ZrPd (021) (space group Cmcm), outermost layer Pd, subsurface Zr by r²SCAN => workfunction 4.31 eV
Fe6Ge2B (space group P-62m), (11-20) surface, ending in Fe over 2 Fe by r²SCAN => workfunction 3.97 eV
Ge7Si25 (110) (space group P1), outermost layer GeSi7, subsurface 8 Si by r²SCAN => workfunction 5.08 eV
CuRhSnS4 (011) (space group Imma), outermost layer Cu, subsurface 4 S by r²SCAN => workfunction 6.27 eV
Ba3Ga3Si (101) (space group Imm2), outermost layer Ga, subsurface Ba, Ga, Ba and Ga by r²SCAN => workfunction 3.26 eV
ZrTi3N4 (210) (space group Pm-3m), outermost layer ZrTiN2, subsurface Ti2N2 by r²SCAN => workfunction 2.37 eV
Y3Au2Al (100) (space group P4/mmm), outermost layer Au2Al, subsurface 3 Y by r²SCAN => workfunction 4.37 eV
Co2Ta9S6 (space group P-62m), (11-20) surface, ending in S (out of Ta2S) over 2 Ta and Ta by r²SCAN => workfunction 3.35 eV
HfRhGa (space group P-62m), (10-10) surface, ending in half a plane of HfRhGa over Ga by r²SCAN => workfunction 4.21 eV
BaIr2Cu (0001) (space group R3m), outermost layer Ba, subsurface Ir by r²SCAN => workfunction 2.74 eV
BaZn13 (110) (space group Fm-3c), outermost layer Zn, subsurface 2 Zn by r²SCAN => workfunction 4.44 eV
η-MgZn2 (0001), outermost layer half a plane of Zn, subsurface Mg by r²SCAN => workfunction 4.27 eV
MgNiGe (space group Pnma), (001) surface, ending in Mg over Ge by r²SCAN => workfunction 3.61 eV
oP10-chromium tetraboride (100), outermost layer B, subsurface B and B by r²SCAN => workfunction 4.43 eV
NiPd2 (101) (space group I4/mmm), outermost layer Pd, subsurface Pd by r²SCAN => workfunction 4.66 eV
CaZn5 (10-10) (space group P6/mmm), outermost layer half a plane of Zn, subsurface 2 Zn by r²SCAN => workfunction 4.22 eV